Calculated properties

At the r²SCAN+rVV10 level, free-standing TiO2(110) (α-PbO2-type parent phase, Pbcn, No. 60, thickness of 4 cation layers) (hkl in the 4.5 × 5.5 × 4.9 Å cell setting, 2 HF/35 Å² adsorbed on each face) (remark: not checked against measurements) shows a cation-plane spacing d(1–2), numbered from the outermost plane, mean of top and bottom of 3.500 Å and a cation-plane spacing d(2–3), numbered from the outermost plane, mean of top and bottom of 3.501 Å.
According to r²SCAN+rVV10, a freestanding (111)-oriented nonpolar Pbcn Hf0.5Zr0.5O2 thin film with a thickness of 5 cation layers (indexed on a 4.9 × 5.7 × 5.2 Å cell, Hf and Zr in alternate planes, in-plane lattice relaxed, with areas as cut, bare) (remark: not checked against measurements; the film left that phase as it relaxed, and what it became depends on the search) has a cation-plane spacing d(1–2), numbered from the outermost plane, mean of top and bottom of 3.497 Å and a cation-plane spacing d(2–3), numbered from the outermost plane, mean of top and bottom of 3.508 Å.
At the r²SCAN+rVV10 level, a 4-cation-layer (10-10) free-standing slab of La2O3 in the hexagonal P-3m1 phase (indexed using lattice parameters 3.9, 3.9 and 6.1 Å, 2×1 simulation cell, 5 H2O per 48 Å² added to each of the two surfaces) (remark: not checked against measurements) shows a cation-plane spacing d(1–2), numbered from the outermost plane, mean of top and bottom of 3.490 Å and a cation-plane spacing d(2–3), numbered from the outermost plane, mean of top and bottom of 3.411 Å.
At the r²SCAN+rVV10 level, a polar o-phase (Pca21) HfO2 (001) film with 6 layers of metal ions and vacuum on both sides (polar direction [001], H2O taken up on top and bottom (3 each per 26 Å² cell), faces identified by the polarization of the freshly cut slab) (remark: not checked against measurements; the film left that phase as it relaxed, and what it became depends on the search) shows a cation layer 1–2 spacing (numbering from the +P face) of 2.777 Å, a cation layer 2–3 spacing (numbering from the +P face) of 2.323 Å, a cation layer 3–4 spacing (numbering from the +P face) of 2.811 Å, a cation layer 4–5 spacing (numbering from the +P face) of 2.326 Å and a cation layer 5–6 spacing (numbering from the +P face) of 2.777 Å.